Computed values

Compound, Symmetry, Case, Functional, Remark, Result
Pb5S4Se, "C2/m, monoclinic", "neutral sulfur vacancy (site 2 of 2), 30-atom cell", GGA-PBEsol, "doubtful: the k-points may have missed a band edge, or a crossing of bands", calculated widest gap in the density of states around EF 0.690 eV
InSc5N6, "P2/m, monoclinic", "neutral antisite indium on the scandium sublattice (site 2 of 3), 24-atom cell", GGA-PBE, -, calculated widest gap in the density of states around EF 0.753 eV; calculated HOMO-LUMO energy gap ΔEHL 0.753 eV
magnesium sulfide, "P3m1, trigonal", -, HSEsol, -, calculated widest gap in the density of states around EF 4.383 eV; calculated HOMO-LUMO energy gap ΔEHL 4.383 eV
Ga2Al3As5, Cm, -, HSE06, -, calculated widest gap in the density of states around EF 1.902 eV; calculated HOMO-LUMO energy gap ΔEHL 1.902 eV